First-principles data

tetragonal intermetallic TaNb14Al in P4/mmm, No. 123 / DFT-r2SCAN (remark: metallic, and in good metals electrons carry most of the heat) / B/G ratio 4.83 / longitudinal wave velocity 5.02 km/s / transverse sound velocity 2.02 km/s / Debye-averaged speed of sound 2.29 km/s / Debye temperature 260 K / amorphous limit of the lattice thermal conductivity 0.74 W m-1 K-1
orthorhombic intermetallic ScZr2Zn2 in Cmcm, No. 63 / DFT-r2SCAN (remark: metallic, and in good metals electrons carry most of the heat) / B/G ratio 2.31 / longitudinal wave velocity 4.94 km/s / transverse sound velocity 2.59 km/s / Debye-averaged speed of sound 2.90 km/s / Debye temperature 321 K / amorphous limit of the lattice thermal conductivity 0.78 W m-1 K-1
CaMn6Ge6 in P6/mmm / DFT-r2SCAN (remark: metallic, and in good metals electrons carry most of the heat) / B/G ratio 1.38 / longitudinal wave velocity 5.87 km/s / transverse sound velocity 3.57 km/s / Debye-averaged speed of sound 3.94 km/s / Debye temperature 479 K / amorphous limit of the lattice thermal conductivity 1.2 W m-1 K-1
Ca2Ta2O7 in Fd-3m / DFT-r2SCAN / B/G ratio 1.51 / longitudinal wave velocity 6.89 km/s / transverse sound velocity 4.08 km/s / Debye-averaged speed of sound 4.52 km/s / Debye temperature 574 K / amorphous limit of the lattice thermal conductivity 1.5 W m-1 K-1
SrCoZr2N4 in Cmcm / DFT-r2SCAN / B/G ratio 1.67 / longitudinal wave velocity 7.07 km/s / transverse sound velocity 4.08 km/s / Debye-averaged speed of sound 4.53 km/s / Debye temperature 574 K / amorphous limit of the lattice thermal conductivity 1.5 W m-1 K-1
rhombohedral RhNb3(PO4)6 in R3, No. 146 / DFT-r2SCAN / B/G ratio 1.41 / longitudinal wave velocity 5.97 km/s / transverse sound velocity 3.61 km/s / Debye-averaged speed of sound 3.99 km/s / Debye temperature 494 K / amorphous limit of the lattice thermal conductivity 1.3 W m-1 K-1
monoclinic intermetallic Sc8CoCu2 in C2/m, No. 12 / DFT-r2SCAN (remark: metallic, and in good metals electrons carry most of the heat) / B/G ratio 1.92 / longitudinal wave velocity 5.42 km/s / transverse sound velocity 3.01 km/s / Debye-averaged speed of sound 3.35 km/s / Debye temperature 368 K / amorphous limit of the lattice thermal conductivity 0.86 W m-1 K-1
tetragonal intermetallic YTiIr2Ga in I-4m2, No. 119 / DFT-r2SCAN (remark: metallic, and in good metals electrons carry most of the heat) / B/G ratio 5.94 / longitudinal wave velocity 4.23 km/s / transverse sound velocity 1.57 km/s / Debye-averaged speed of sound 1.78 km/s / Debye temperature 201 K / amorphous limit of the lattice thermal conductivity 0.59 W m-1 K-1
Y2AgSi2 in C2/m / DFT-r2SCAN (remark: metallic, and in good metals electrons carry most of the heat) / B/G ratio 1.52 / longitudinal wave velocity 5.66 km/s / transverse sound velocity 3.35 km/s / Debye-averaged speed of sound 3.71 km/s / Debye temperature 402 K / amorphous limit of the lattice thermal conductivity 0.91 W m-1 K-1
orthorhombic intermetallic Ti5VMn6 in Immm, No. 71 / DFT-r2SCAN (remark: metallic, and in good metals electrons carry most of the heat) / B/G ratio 1.14 / longitudinal wave velocity 4.82 km/s / transverse sound velocity 3.07 km/s / Debye-averaged speed of sound 3.37 km/s / Debye temperature 419 K / amorphous limit of the lattice thermal conductivity 1.1 W m-1 K-1
AcMgAgP2 in P3m1 / DFT-r2SCAN / B/G ratio 1.69 / longitudinal wave velocity 4.64 km/s / transverse sound velocity 2.67 km/s / Debye-averaged speed of sound 2.96 km/s / Debye temperature 308 K / amorphous limit of the lattice thermal conductivity 0.68 W m-1 K-1
In3PS3 in Pmn21 / r2SCAN+rVV10 / B/G ratio 2.21 / longitudinal wave velocity 3.51 km/s / transverse sound velocity 1.86 km/s / Debye-averaged speed of sound 2.08 km/s / Debye temperature 209 K / amorphous limit of the lattice thermal conductivity 0.46 W m-1 K-1